Simulation summary

HISS gives a Rb(001) slab (I4/mmm) (21.3 Å thin film) a work function of 2.09 eV. Measurements on Rb (Im-3m) find a work function of 2.13 eV (approximate, photoelectric threshold).
LDA predicts that a neutral B interstitial in Ti3ZnN (Pm-3m) (35-atom supercell) has a density of states within about 0.4 eV of the Fermi level of 0.679 states/eV per atom.
r2SCAN gives a neutral Ga-on-In antisite in InGa3P4 (P-4m2) (32-atom cell, from the pure elements) a formation energy of -0.37 eV.
r2SCAN gives a Mg2Rh2Si(100) slab (P4/mbm) (6.1 Å thin film) a work function of 3.75 eV.